With rMS-RPBEl, we obtain for NiCdF6 (R-3) (+2% uniaxial strain along [0001]) a calculated minimum vertical band gap of 2.120 eV.